trigonal YOF, C substituting for Y by r2SCAN => Q_Bader(C), q = -4 -0.51 e, Q_Bader(C), q = -5 -1.15 e
alpha-AlF3 (R-3c, rhombohedral), C substituting for Al by r2SCAN => Q_Bader(C), q = -4 -0.92 e